First-principles data

C₂₃H₆F₁₀O₂S₂ [P1̄, #2] | LDA (remark: doubtful) | electron effective mass 7.10 m_0